Formula, Symmetry, Case, Method, Remark, Result
BMe3 adsorbed on α-quartz SiO2(0001) with 9.7 geminal silanols per nm², -, "coverage 0.70 per nm², intact", HSE06-D3//r2SCAN+rVV10, the same calculation in r2SCAN+rVV10 missed its lab check, adsorption energy (negative if bound) -0.35 eV
reaction tmeda* → CH3N(CH3)CH2CHN(CH3)CH3* + H* on Si-terminated NiSi2(111), -, tmeda: tetramethylethylenediamine, rev-vdW-DF2, "the barrier may be too low, as DFT didn't follow the whole path", C-H distance in the transition state (breaking bond) 2.12 Å; magnitude of the transition state's imaginary frequency (rigid slab) 263 cm-1; net Bader charge on the adsorbate in the transition state -0.24 e; zero-point correction to the forward barrier -0.22 eV
gaseous BHMeCl⁻, -, "doublet, anion of: chloro(methyl)borane", ωB97X-D3(BJ), the ion is at best metastable, zero-point energy 1.306 eV; lowest harmonic wavenumber 204 cm-1; highest harmonic wavenumber 3076 cm-1
β-Si3N4(0001) surface with 6.0 NH2 and 6.0 NH groups per nm², -, "surface N atom (bonded to 2 Si, and to Hf of the adsorbate; 1.5 Å below the adsorbate-free surface's top heavy atom) beside the adsorbed product of the step N-HfCl3* + NH3 → N-HfCl2(NH2)* + HCl (earlier: HfCl4 binds at N-H and loses Cl as HCl), adsorbate coverage of 0.67 per nm²", PBEsol ΔSCF on r2SCAN+rVV10 geometries, "its lab check passed, but had no case like this; the product may have lower forms", "core-level N 1s binding energy (from the vacuum level of the adsorbate-free surface, calibrated to one measured line) 399.97 eV; core-level N 1s binding-energy shift (relative to the substrate's own line) -0.58 eV"
a free-standing (110) film of 8 cation layers cut from polar orthorhombic (Pca21) Hf0.5Zr0.5O2, -, "polar axis c, Hf and Zr in alternate planes, with 3 HF taken up on each face per 37 Å² cell", r2SCAN+rVV10, not checked against measurements, mean bond length of F bound to 1 cation (at the surface) 1.97 Å; mean Bader charge of F bound to 1 cation (at the surface) -0.73 e; mean bond length of F bound to 2 cations (at the surface) 2.17 Å; mean Bader charge of F bound to 2 cations (at the surface) -0.78 e; mean bond length of O bound to 3 cations (at the surface) 2.09 Å; mean Bader charge of O bound to 3 cations (at the surface) -1.31 e
SiO2 on polar 4H-SiC surfaces, -, Si atom (bonded to 3 O at 1.62 to 1.65 Å; 1.4 Å from the defect's centre; 4.6 Å into the amorphous SiO2 from the interface at the C face (000-1) of 4H-SiC) at an O vacancy (charge 0; 3.8 Å into the amorphous SiO2 from the interface at the C face (000-1) of 4H-SiC) in a stack, r2SCAN ΔSCF on HSE06 geometries, atoms' shifts narrowly missed their lab check; one small model of the interface; the frozen core made Si's shifts 12% too large in test molecules; includes this model's interface dipole, core-level Si 2p binding-energy shift (relative to the mean line inside the 4H-SiC without the defect) 2.05 eV
non-crystalline InGaZnO4 formed by cooling at 270 kelvin per picosecond, -, "O atom (bonded to 1 In, 1 Ga and 1 Zn; to 2 In, 1 Ga and 1 Zn without the defect; 2.96 Å from the defect) at an O vacancy (charge +2; the missing O was bonded to 1 In and 3 Zn; nearest metals Zn at 1.9 Å, Zn at 2.1 Å, In at 2.6 Å, Zn at 2.9 Å and Ga at 3.3 Å)", DFT-r2SCAN, "not checked against measurements; a learned potential made the glass; includes a lasting rearrangement of the glass; without the cell's charged background, about 0.2 eV higher per unit of positive charge; with the core hole its sign may differ", initial-state O 1s binding-energy shift (relative to its element's mean in the defect-free film) 0.09 eV; initial-state O 1s binding-energy shift (relative to the same atom without the defect) -0.05 eV
otherwise clean Si(001)-(2×1) surface, -, "reaction H* + H* → H2(g) (recombinative desorption) at facing atoms of two dimer rows (Si-H and Ge-H), 2.36 nm² slab cell", r2SCAN+rVV10, a bare dimer is flat rather than buckled in some state, zero-point correction to the activation barrier -0.15 eV
Mo-doped polar orthorhombic (Pca2_1) HfO2 with Mo on 12.5% of the cation sites and compensating vacancies on 6.25% of the cation sites, -, "0 GPa, one Hf26Mo4O64 quasirandom supercell, lowest of the unconstrained ferroelectric switching paths found, 32 formula units", DFT-PBEsol, not checked against measurements; the path passes a structure below both polar states; the saddle is unconfirmed, switching barrier 22.7 meV per formula unit
EtNH2 adsorbed on bare C54-TiSi2(001), -, "coverage 0.64 per nm², intact", r2SCAN+rVV10, "the thin slab distorts; the surface is metastable, as it has a lower form", shortest bond from adsorbate N to surface Ti 2.24 Å; largest change in C-N bond length on adsorption 0.016 Å
Si-terminated fluorite NiSi2(111) / 7 atomic planes of Ti-terminated rock-salt TiN(111) / Si-terminated fluorite NiSi2(111) junction, -, "stacking sequence from the bottom, 7:12:7 surface-cell match, coherency strain at most 1.9%, relative azimuthal rotation of close-packed rows between neighbours 11° then 11°, twin relationship between the leads", RPBE, the same calculation in r2SCAN missed its lab check; an idealized interface, work of adhesion (between the TiN and the upper NiSi2) 2.84 J/m²
bare alpha-Al2O3 (0001), -, "surface O atom (bonded to 2 Al, and to Mo of the adsorbate; 0.4 Å above the adsorbate-free surface's top heavy atom) beside reacted MoF6 (split into F4Mo (on Al and O) and 2 × F (on Al)), adsorbate coverage of 0.73 per nm²", r2SCAN ΔSCF on r2SCAN+rVV10 geometries, "its lab check passed, but had no case like this; other products may be lower; less sure, as electrons probably drifted into a level that the hole pulls down", "core-level O 1s binding energy (from the vacuum level of the adsorbate-free surface, calibrated to one measured line) 537.05 eV; core-level O 1s binding-energy shift (relative to the substrate's own line) 1.71 eV; final-state (screening) part of the O 1s shift (relative to the substrate's own line) -0.99 eV"
cyclopentadienyl (Cp) adlayer on Mo(110), -, simulation cell of 1.75 nm² in the surface plane, RPBE//rev-vdW-DF2, not checked against measurements, "mean formation energy per adsorbate (4.0 per nm², against CH4(g) and H2(g)) 6.21 eV"
cyclo-[C(CH(CH3)2)CH2CH2C(CH3)CHCH] on Ru(10-15), -, -, r2SCAN+rVV10//rev-vdW-DF2, the same calculation in rev-vdW-DF2 missed its lab check on binding energies, harmonic free energy of adsorption at 10 Pa (200 °C) -2.37 eV; harmonic free energy of adsorption at 10 Pa (300 °C) -2.06 eV; harmonic free energy of adsorption at 10 Pa (400 °C) -1.75 eV
a-In-Zn-O (cation ratio In:Zn = 1:1), -, "Zn atom (bonded to 4 O; 3.53 Å from the defect) at an O vacancy holding two H (charge +2; as one H on metal and a hydroxyl; the missing O was bonded to 2 In and 1 Zn; nearest metals Zn at 1.9 Å, In at 2.0 Å, In at 2.3 Å, In at 3.2 Å and In at 3.4 Å)", DFT-r2SCAN, such values missed their lab check; a learned potential made the glass, quadrupole coupling C_Q of ⁶⁷Zn -30.3 MHz; field-gradient asymmetry η 0.31
non-crystalline In–Ga–Zn oxide with [In]:[Ga]:[Zn] = 4:1:1, -, "O atom (bonded to 4 In at 2.10 to 2.33 Å), pristine, quenched model 2", HSE06 on r2SCAN geometries, "such values missed their lab check; a learned potential made the glass; the sign means little, as η is near 1", quadrupole coupling C_Q of ¹⁷O 2.42 MHz
(2×1)-reconstructed Si(100) surface with each dimer atom capped by a single Cl, -, "etch step (*Si)2SiCl2 + H2O(g) → (*Si)SiCl2(OH) + *SiH (H2O breaking the Si-Si back bond; once the site has reacted with 1 Cl2), periodic slab with a lateral area of 1.18 nm²", HSE06-D3(BJ)//r2SCAN+rVV10, not checked against measurements; includes the strain of a crowded layer, adsorption energy before reaction (negative if bound) -0.15 eV; reaction energy (from the separated reactants to the product) -1.42 eV
OH-terminated m-ZrO2(-111) (4.5 bridging OH nm⁻²), -, "Hf atom (in C6H18HfN3; bonded to 3 N, and to 2 O of the surface) of the adsorbed product of the step O-H* + Hf(NMe2)4 → O-Hf(NMe2)3* + HNMe2, adsorbate coverage of 0.75 per nm²", r2SCAN on r2SCAN+rVV10 geometries, the product may have lower forms, "Bader charge of Hf (ground state) 2.42 e; Bader charge of Hf (with the core hole, counting its charge) 2.46 e; adsorbate's gain of Bader electrons with the core hole (which overstates the charge transfer) 0.38"
adsorbed MoBr4 + adsorbed Si → adsorbed MoBr3 + adsorbed SiBr on Si-terminated Mo3Si(110), -, -, optB88-vdW//rev-vdW-DF2, this method puts whole depositions too far uphill, reaction energy (each species adsorbed separately) -0.32 eV
O3 adsorbed on GaN(0001) with OH on 3/4 of the top Ga atoms and H2O on the remaining 1/4, -, molecularly adsorbed at 0.95 per nm², r2SCAN+rVV10, "the slab has an unscreened polarization field; the surface is metastable, as it has a lower form", "shortest hydrogen bond (O-H···O, from the surface's H to the acceptor) 2.08 Å; largest change in O-O bond length on adsorption 0.007 Å"
Ce-doped tetragonal HfO2 (P42/nmc) with 6.25% of the cation sites substituted, -, "in-plane cell vectors of the polar phase's (001) plane scaled by 0% biaxial strain, own orientation of lowest energy, one special quasi-random Hf30Ce2O64 cell", DFT (LDA), the same calculation in r2SCAN+rVV10 missed its lab check, energy relative to the polar Pca21 film 59.9 meV per formula unit
one zinc atom on an unsupported 1H-phase MoSe2 monolayer with one selenium vacancy on the upper side, -, -, rev-vdW-DF2 on r2SCAN+rVV10 geometries, not checked against measurements, barrier to pass through the sheet from where it lands (from above) 3.91 eV; barrier to pass through the sheet from where it lands (from below) 3.31 eV
amorphous In-Ga oxide (In:Ga = 3:1), -, "O atom (bonded to 3 In; 2.96 Å from the defect) at an O vacancy holding one H (charge -1; as H on metal; the missing O was bonded to 3 In and 1 Ga; nearest metals Ga at 1.3 Å, In at 1.7 Å, In at 2.6 Å, In at 2.6 Å and In at 3.7 Å)", HSE06 on r2SCAN geometries, "such values missed their lab check; a learned potential made the glass; metals trap two of the electrons, and in HSE06 such forms are almost never as stable as charge +1", quadrupole coupling C_Q of ¹⁷O 5.02 MHz
single gas-phase pair of neutral Zn and Xe atoms, -, "state: lowest found, energy reference: free atoms", scalar-relativistic MP2, not checked against measurements, interaction energy (0.45 Å apart) 3257.0 eV; interaction energy (0.5 Å apart) 2335.1 eV; interaction energy (0.6 Å apart) 1298.6 eV; interaction energy (0.7 Å apart) 774.1 eV; interaction energy (0.8 Å apart) 471.2 eV; interaction energy (0.9 Å apart) 287.8 eV
the reaction SiI* + H* → HI* + Si* on Co/Si-terminated CoSi(100), -, -, harmonic transition-state theory on optB88-vdW//rev-vdW-DF2, the same calculation in rev-vdW-DF2 missed its lab check on barriers; the saddle is mainly another motion than the bond's breaking, "log10 of the forward rate constant in s⁻¹ (200 °C, per site at unit coverages) 1.0; log10 of the forward rate constant in s⁻¹ (300 °C, per site at unit coverages) 3.3; log10 of the forward rate constant in s⁻¹ (400 °C, per site at unit coverages) 4.8; log10 of the backward rate constant in s⁻¹ (300 °C, per site at unit coverages) 13.0"
gaseous InCl2(Me-amd), -, "name: dichloro(N,N'-dimethylacetamidinato)indium", ωB97M-V without VV10//ωB97X-D3(BJ), -, dipole moment 6.57 D
"atomic Cl adsorbed on 4H-SiC(000-1), with one H on each top C atom", -, 1.02 adsorbates per nm², RPBE-D3//r2SCAN+rVV10, "not checked against measurements; the gap nearly closes, so it's sensitive to the cell and method", adsorption energy (negative if bound) -1.24 eV; adsorption energy (against half a free Cl2 molecule) 0.06 eV
cleavage of the Si–Ge bond by aqueous F⁻ in the SiH2(OH)-Ge(GeH3)3 cluster model of SiGe, -, "associative attack at 1 molar etchant, with 3 more water molecules included explicitly", PBE0-D3(BJ)/SMD//B3LYP-D4, this method missed its lab check, "Gibbs energy of the reactant complex relative to the separated reactants (25 °C) 19.7 kJ/mol; Gibbs energy of the first transition state relative to the separated reactants (Si-F forms, 25 °C) 52.6 kJ/mol; Gibbs energy of the first intermediate relative to the separated reactants (adduct, 25 °C) 26.8 kJ/mol; Gibbs energy of the second transition state relative to the separated reactants (Si-Ge breaks, 25 °C) 26.4 kJ/mol; Gibbs energy of the second intermediate relative to the separated reactants (with the bond broken and a new group on the center, 25 °C) 11.4 kJ/mol; Gibbs energy of the third transition state relative to the separated reactants (H transfer, 25 °C) 25.5 kJ/mol"
Al2Ca, Fd-3m, calcium-on-aluminum-site plus aluminum monovacancy pair, DFT-r2SCAN, this method missed its lab check on diffusion in compounds, "migration barrier 1.13 eV; activation energy of diffusion, formation plus migration (stoichiometric crystal at 300 °C) 4.17 eV"
H interstitial in amorphous Ga-Zn-O (Ga:Zn = 1:5), -, -, HISS + transition-state theory with r2SCAN prefactors, "a learned potential made the glass; the activation energy is too high, to judge by measurements", "standard deviation over samples of the activation energy of the defect's diffusivity (charge +1, 100 to 400 °C) 0.17 eV"
breakup of adsorbed Al(N(CH3)2)Cl into surface-bound AlCl and N(CH3)2 fragments on the Al/Ir-terminated (110) face of IrAl, -, -, RPBE//rev-vdW-DF2, -, activation barrier from the adsorbed reactant 0.94 eV
non-crystalline In–Ga–Zn oxide with [In]:[Ga]:[Zn] = 3:2:1, -, "In atom (neighbours O at 2.04, 2.08, 2.11 and 2.13 Å; nearest metal Ga at 3.24 Å; 5.83 Å from the defect) at an O vacancy (charge +1; the missing O was bonded to 1 In, 1 Ga and 1 Zn; nearest metals In at 2.2 Å, Ga at 2.5 Å, Zn at 2.6 Å, Zn at 2.7 Å and In at 3.4 Å)", HSE06 on r2SCAN geometries, not checked against measurements; a learned potential made the glass; it may ionize in a larger cell; this method's Ga and In couplings were 30 to 70% too small in two measured radicals; the isotropic part lacks core polarization; this form is never the stable one in HSE06, isotropic ¹¹⁵In hyperfine coupling 178 MHz; principal ¹¹⁵In hyperfine value (smallest in size) 177 MHz; principal ¹¹⁵In hyperfine value (middle in size) 178 MHz; principal ¹¹⁵In hyperfine value (largest in size) 180 MHz